A Te_{Br} center in BaH5O3Br (P4/nmm) (1/4 substitution) was studied in r²SCAN+D3(BJ), where its calculated largest eigenvalue gap in the neighborhood of the Fermi level equals 3.551 eV and its calculated HOMO-LUMO gap equals 0.275 eV.

A neutral H interstitial in CaScPt2Al (I-4m2) (25-atom cell) was studied in SOGGA, where its electronic DOS in a window of about ±0.4 eV centered on the Fermi energy equals 0.535 states/eV per atom.

Within PET-OMat-S (machine-learned potential), Mn3Fe8Si5 (Pm-3m) is found to have a K_0 of 276 GPa.

PtGaS (P21) was studied in PBEsol (remark: doubtful: the gap is so narrow that the bands may be inverted), where its harmonic mean of the directional hole effective masses equals 0.220 m_0.

YTaSe4 (C2/c) was studied in r2SCAN, where its formation enthalpy equals -1.30 eV/atom.

Within PET-MAD-S 1.6+D3(BJ) (machine-learned potential), SrHN (I4mm) is found to have a frequency of the lowest Γ-point optical mode (negative values denote imaginary frequencies) of 230.8 1/cm.

Within LDA, a neutral Mn-on-Cl antisite in HMnOCl (Cmc21) (32-atom cell) is found to have a net spin magnetic moment per cell of 4 Bohr magnetons and a maximum local spin moment of 4.798 Bohr magnetons.

Within r²SCAN+SOC, a V_{Ta}^{0} center in Ta3In (Pm-3n) (Ta-rich limit, 32-atom supercell) is found to have a formation energy E_f of 1.91 eV.